Calculated properties

[r2SCAN meta-GGA] BaNi4O8 (space group #166), (0001) facet, top layer half a plane of Ba, then 4 O: scalar surface stress ½ Tr f (positive if tensile) = 0.2 N/m